Simulation summary

We ran r2SCAN meta-GGA on a pair made of a titanium atom occupying a hafnium lattice site and an oxygen monovacancy in HfSiO$_4$ (I4$_1$/amd, No. 141) (q = 0) (remark: the vacancy's electrons may be shared out unevenly) and found that its mean Bader charge on 2 O atoms at 3.3 Å from the defect centre is -1.47 e, its Bader partial charge q on one oxygen atom lying 3.4 Å from the defect center is -1.48 e, its Bader partial charge q on one silicon atom lying 3.5 Å from the defect center is 3.18 e, its mean Bader charge on 2 O atoms at 3.8 Å from the defect centre is -1.49 e, its Bader partial charge q on one silicon atom lying 4.0 Å from the defect center is 3.18 e and its Bader partial charge q on one oxygen atom lying 4.8 Å from the defect center is -1.47 e.
We ran B2GP-PLYP-D3(BJ)//ωB97X-D3(BJ) on gaseous PtHMe(cod) (name: (1,5-cyclooctadiene)hydrido(methyl)platinum) (remark: not checked against measurements) and found that its vertical ionisation energy (VIE) is 8.16 eV and its AIE is 7.83 eV.
We ran HSE06 hybrid DFT on an iron atom occupying an yttrium lattice site in cubic Y$_2$O$_3$ (Ia$\bar{3}$, No. 206) (charge -2, spin 3/2, on the Y site with 6 O at a mean 2.28 Å, about C1 symmetry, nucleus: Y with 6 O at 2.25 to 2.36 Å, 3.2 Å from the atom with the most spin, mean of 2 alike) (remark: hardly checked against measurements for such a metal; the isotropic part lacks core polarization) and found that its A$_{iso}$(⁸⁹Y) is 5.73 MHz and its ⁸⁹Y dipolar hyperfine coupling constant T (A∥ = A$_{iso}$ + 2T) is 0.60 MHz.
We ran HSE06 on r²SCAN geometries on an O atom (bonded to 4 Zn; 3.89 Å from the defect) at an O vacancy (charge +2; the missing O was bonded to 4 Zn; nearest metals Zn at 1.5 Å, Zn at 1.9 Å, Zn at 2.8 Å, Zn at 2.9 Å and Zn at 3.0 Å) in amorphous In-Zn oxide (In:Zn = 1:3) (remark: such values missed their lab check; a learned potential made the glass; includes a lasting rearrangement of the glass) and found that its C_Q (e²qQ/h) of ¹⁷O is 1.22 MHz.
We ran r²SCAN on r²SCAN+rVV10 geometries on a free-standing (101) film of 8 cation layers cut from non-polar orthorhombic (Pbcn) Hf0.5Zr0.5O2 (indexed on a 4.9 × 5.7 × 5.2 Å cell, Hf and Zr in alternate planes, with 3 H2O taken up on each face per 41 Å² cell) (remark: the same calculation in r2SCAN+rVV10 missed its lab check; the bare film is only metastable) and found that its adsorption energy per H$_2$O relative to the bare film (negative if favorable) is -1.441 eV.
When a pair made of substitutional arsenic and substitutional sulfur in diamond cubic Si (charge 0, spin 1/2, about Cs symmetry, nucleus: Si with 4 Si at 2.36 to 2.37 Å, 5.87 Å from the atom with the most spin, mean of 2 alike) is calculated with HSE06 hybrid DFT (remark: the cell is far too small for this state), the ∫(ρ↑ − ρ↓) dV over the atom's Voronoi cell is 0.010 electrons, the s-orbital spin population in the atom's PAW sphere is 0.002 electrons and the net p-electron spin within the atom's projector augmented-wave sphere is 0.001 electrons.
We ran HSE06 band edges on the r²SCAN+rVV10 line-up on a tetragonal PbTiO$_3$(001) thin film (space group P4mm) with aluminum (001) top and bottom electrodes shorted together (16 cation planes, lower termination TiO$_2$, upper termination PbO, face-centered cubic Al epitaxially strained to the film, no intermixing, single domain, P toward the lower interface) (remark: this method missed its lab check; an electrode reconstructed; sensitive to the k-mesh; carriers spilled into the film in r2SCAN+rVV10, so barriers and fields reflect a pinned band edge, not the interface) and found that its Schottky barrier for electrons Φ$_{Bn}$ (P away from the contact) is 0.73 eV, its Schottky barrier for electrons Φ$_{Bn}$ (P toward the contact) is -0.05 eV, its depth of the valence-band maximum below the electrode Fermi level (P away from the interface) is 2.12 eV and its Schottky barrier for holes Φ$_{Bp}$ (P toward the contact) is 2.90 eV.
We ran HSE06 hybrid DFT on Si_C near the 4H-SiC(1$\bar{1}$00)/SiO$_2$ interface (d = 0.2 Å from interface 2 into a-SiO$_2$, first shell 1 O / 3 Si) (remark: one site in one model; its depth differs with its charge; this method missed its lab check) and found that its effective correlation energy U_eff at charge state +1 is 0.47 eV and its effective correlation energy U_eff at charge state 0 is 2.93 eV.
We ran r2SCAN meta-GGA on interstitial F at the Σ5 (310)[001] symmetric tilt grain boundary in rock-salt TiN (most energetically favourable interstice, solute density of one atom per 0.57 nm²) (remark: not checked against measurements) and found that its interstitial segregation energy with respect to bulk TiN (negative if segregation is exothermic) is -5.39 eV.
When a hafnium atom occupying an aluminum lattice site in theta-Al$_2$O$_3$ (C2/m, No. 12) (on Al bonded to 6 O at 1.93 Å on average, magnetization 0 μB per cell at charge +1 and 1 μB per cell at charge 0) is calculated with HISS (remark: such values missed their lab check), the vertical emission energy for radiative capture of an electron by the defect in charge state +1 is 0.06 eV, the vertical absorption energy for exciting an electron from the defect at charge 0 to the conduction band is 3.02 eV, the vertical photoluminescence energy for hole capture at charge 0 is 4.81 eV and the vertical absorption energy for exciting a valence band electron to the defect at charge +1 is 7.78 eV.
When H out-diffusion at Si-terminated PtSi(011) (cell axes with b < a < c, weakest-bound atom of 10.1 H/nm² adsorbed (8 per cell), the other adatoms kept on the surface, from the most stable site 2.37–4.73 Å below the surface to the most stable site within the top 2.37 Å) is calculated with rev-vdW-DF2 (remark: not checked against measurements), the overall barrier height excluding zero-point energy is 0.25 eV, the ZPE-corrected barrier minus uncorrected barrier is 0.01 eV and the rate prefactor ν at 300 °C is 6.2e+12 s⁻¹.
We ran HSE06//r²SCAN+rVV10 on the reaction OH(surface) + 1/2 Cl2(g) → Cl(surface) + 1/2 O2(g) + 1/2 H2(g) on hydroxylated monoclinic ZrO2(001), with 7.5 bridging OH per nm², after replacing 7.5 OH per nm² by Cl (1.07 nm² cell) (remark: not checked against measurements) and found that its mean energy of reaction for building up this coverage from zero is 1.77 eV.
We ran r²SCAN ΔSCF on r²SCAN+rVV10 geometries on a surface Hf atom (bonded to 6 O, and to O of the adsorbate; 1.2 Å below the adsorbate-free surface's top heavy atom) beside intact adsorbed CoCp(CO)2 on clean (001) face of HfO$_2$ in the monoclinic phase (surface coverage 0.95 nm⁻²) (remark: its lab check passed, but had no case like this; the surface is metastable, as it has a lower form; its calibration, in a metal, may not carry over; a bond of the surface opens; less sure, as electrons probably drifted into a level that the hole pulls down; less sure for a transition metal in a compound) and found that its Hf 4f7/2 binding energy (referenced to the vacuum level of the adsorbate-free surface, calibrated to one measured line) is 22.00 eV.
When SiH3(NiPr2) adsorbed on fluorinated bixbyite In2O3(111), with 3.4 bridging F per nm² (coverage 0.56 per nm², intact) is calculated with r²SCAN+rVV10 (remark: at best metastable, as a reacted form is lower in r2SCAN+rVV10; a bond of the surface opens), the E$_{def}$(surface) is 0.47 eV, the adsorbate strain energy (distortion/interaction analysis) is 0.65 eV, the interaction energy of adsorbate and substrate frozen in their adsorbed geometries is -2.26 eV and the E$_c$^nl contribution to E$_{ads}$ is -0.63 eV.
We ran optB88-vdW//rev-vdW-DF2 on the reaction SiH2Cl* → SiHCl* + H* on Si/Ti-terminated C54-TiSi2(131) (axes a < b < c) (remark: not checked against measurements) and found that its energy of reaction with all species adsorbed separately is -0.25 eV.
We ran HSE06 hybrid DFT on La,Mo-codoped polar orthorhombic Hf$_{0.5}$Zr$_{0.5}$O$_2$ (Pca2₁) with 12.5% La and 6.25% Mo on the cation sites (fully relaxed, single Hf$_{13}$Zr$_{13}$La$_4$Mo$_2$O$_{64}$ SQS) (remark: the polar phase is strongly distorted) and found that its mean strain-clamped static permittivity, electronic plus ionic is 30.5, its static relative permittivity ε$_r$ along the long axis a at constant strain is 21.6, its static dielectric constant along b at fixed strain is 34.3 and its ε$_{cc}$(0) at fixed strain, c being the polar axis is 35.5.
We ran HSE06 on r²SCAN geometries on an O atom (bonded to 3 Ga at 1.85 to 1.91 Å) in amorphous Ga$_2$O$_3$ (defect-free quenched configuration #5) (remark: such values missed their lab check; a learned potential made the glass) and found that its C_Q (e²qQ/h) of ¹⁷O is 5.25 MHz.
When P on C's site next to vanadium (V, which isn't a vacancy) on Si's site in 4H-SiC (P63mc) (in its lowest form at each charge) is calculated with HSE06 hybrid DFT (remark: not checked against measurements), the relaxation volume (charge state +2, electron reservoir at the VBM) is 11.3 Å^3, the relaxation volume for q = +2, E$_F$ at the CBM is 12.1 Å^3, the rate of change of the formation energy with equibiaxial tensile strain in (001), charge +2, Fermi level at the top of the valence band is -501 meV/% and the dE^f/dε under [100] uniaxial tension, charge state +2, E$_F$ = E$_V$ is -198 meV/%.
We ran PW6B95-D3(BJ)//ωB97X-D3(BJ) on the prereaction complex for gas-phase formation of Mo(NH$_2$)$_2$F$_4$ and HF from Mo(NH$_2$)F$_5$ and NH$_3$ by protonolysis (multiplicity = 1) (remark: not checked against measurements) and found that its relative enthalpy at 298 K (vs. separated reactants) is -68.1 kJ mol⁻¹.
When plasma-free ALD of W metal on W(110) by successive pulses of WOCl$_4$, CH$_3$CH$_2$I and H$_2$ (doses: 10 Pa for 2 s then 100 Pa for 10 s then 100 Pa for 10 s, with 5 s purges) is calculated with a mean-field microkinetic model on RPBE//rev-vdW-DF2 (worse than guessing on published processes) (remark: this model missed its lab check), the ALD window start temperature (temperature scan 50 to 400 °C) is 350 °C.
When the band of the bend of OH bonded to two La (mixed with the bend of OH bonded to three La; the 2nd highest in wavenumber of 3 such; one mode per cell) at the reacting site before the step O-H* + MoO2Cl2 → O-MoO2Cl* + HCl on hydroxyl-covered (0001) facet of hexagonal-phase La$_2$O$_3$ (10.0 OH/nm²) (lateral cell size 1.2 nm²) is calculated with rev-vdW-DF2 (remark: such values missed their lab check in r2SCAN+rVV10; one of several forms of this termination), the harmonic vibrational wavenumber ν̃ is 628 1/cm.
We ran HISS on substitutional zinc in cubic diamond (C) (M$_{tot}$ = 1 μ_B at q = -1, M$_{tot}$ = 0 μ_B at q = -2) and found that its offset ΔQ of the potential energy curve minima for charge states -1 and -2 is 0.59 amu^½ Å and its largest shift in atomic position between the relaxed -1 and -2 charge states is 0.06 Å.
When a Zn atom (bonded to 4 O; 3.88 Å from the defect) at an O vacancy (charge +2; the missing O was bonded to 4 Zn; nearest metals Zn at 1.9 Å, Zn at 2.0 Å, Zn at 2.2 Å, Zn at 2.5 Å and Zn at 3.4 Å) in amorphous In-Ga-Zn oxide (In:Ga:Zn = 1:1:4) is calculated with LAK on r²SCAN geometries (remark: such values missed their lab check; a learned potential made the glass; includes a lasting rearrangement of the glass), the zinc-67 quadrupolar coupling C_Q is 31.7 MHz.
We ran r²SCAN+rVV10 on rev-vdW-DF2 geometries on an ordered monolayer of the carboxylic acid C9H18O2 (R-COOH → RCOO* + ½ H2, R = octyl) on adsorbate-free β-phase Mo$_2$N(001) (remark: not checked against measurements; r2SCAN+rVV10's magnetism here may be an artefact; the uncoated surface has a lower, rebuilt form; a small difference, which magnifies errors) and found that its energy change per molecule added on taking the packing density from 3.69 to 5.54 per nm² (negative if energy is released) is -3.5 eV.